Simulation summary

[r2SCAN] titanium gold carbide Ti₄AuC₂ (Cmcm): mean Bader basin volume (Ti) = 9.9 Å³, mean Bader basin volume (Au) = 25.8 Å³, mean Bader basin volume (C) = 14.1 Å³
[r2SCAN] B2 RuAl: mean Bader basin volume (Ru) = 21.6 Å³, mean Bader basin volume (Al) = 4.9 Å³
[r2SCAN] NbPd₄Au₂ intermetallic (P1): mean Bader basin volume (Nb) = 12.7 Å³, mean Bader basin volume (Pd) = 15.7 Å³, mean Bader basin volume (Au) = 17.8 Å³
[r2SCAN+U] francium iron fluoride FrFeF₆ (R3̄m): mean Bader basin volume (Fr) = 39.7 Å³, mean Bader basin volume (Fe) = 5.6 Å³, mean Bader basin volume (F) = 16.5 Å³
[r2SCAN] Fr3IO5 (Cmcm): mean Bader basin volume (Fr) = 38.2 Å³, mean Bader basin volume (I) = 10.9 Å³, mean Bader basin volume (O) = 17.1 Å³
[r2SCAN] Rb3Pb2PaO6 (P-3m1): mean Bader basin volume (Rb) = 25.6 Å³, mean Bader basin volume (Pb) = 31.9 Å³, mean Bader basin volume (Pa) = 15.6 Å³, mean Bader basin volume (O) = 16.2 Å³
[r2SCAN] Cu₂Zn₄Al intermetallic (Cmmm): mean Bader basin volume (Cu) = 14.4 Å³, mean Bader basin volume (Zn) = 13.4 Å³, mean Bader basin volume (Al) = 11.4 Å³
[r2SCAN] Mg₄InSn₄ intermetallic (I4/m): mean Bader basin volume (Mg) = 8.0 Å³, mean Bader basin volume (In) = 36.8 Å³, mean Bader basin volume (Sn) = 37.2 Å³
[r2SCAN] Co₂Ni intermetallic (I4₁/amd): mean Bader basin volume (Co) = 10.6 Å³, mean Bader basin volume (Ni) = 10.9 Å³
[r2SCAN] Mg₆GaSn intermetallic (P4/mmm): mean Bader basin volume (Mg) = 10.1 Å³, mean Bader basin volume (Ga) = 53.8 Å³, mean Bader basin volume (Sn) = 55.3 Å³
[r2SCAN] barium aluminum fluoride BaAlF₅ (P2₁/c): mean Bader basin volume (Ba) = 23.5 Å³, mean Bader basin volume (Al) = 3.0 Å³, mean Bader basin volume (F) = 13.7 Å³
[r2SCAN] VFe₃Ni₄ intermetallic (I4/mmm): mean Bader basin volume (V) = 9.4 Å³, mean Bader basin volume (Fe) = 11.0 Å³, mean Bader basin volume (Ni) = 12.0 Å³
[r2SCAN] chromium nickel phosphide CrNiP₂ (Pmc2₁): mean Bader basin volume (Cr) = 9.2 Å³, mean Bader basin volume (Ni) = 10.1 Å³, mean Bader basin volume (P) = 15.0 Å³
[r2SCAN] RaSrPdO2F2 (I4mm): mean Bader basin volume (Ra) = 26.0 Å³, mean Bader basin volume (Sr) = 16.1 Å³, mean Bader basin volume (Pd) = 19.3 Å³, mean Bader basin volume (O) = 12.6 Å³, mean Bader basin volume (F) = 15.2 Å³
[r2SCAN+rVV10] rubidium europium iodide Rb₂EuI₄ (Pbam): mean Bader basin volume (Rb) = 29.4 Å³, mean Bader basin volume (Eu) = 22.9 Å³, mean Bader basin volume (I) = 56.5 Å³
[r2SCAN] Ti3NbFe (C2/m): mean Bader basin volume (Ti) = 13.7 Å³, mean Bader basin volume (Nb) = 21.7 Å³, mean Bader basin volume (Fe) = 17.2 Å³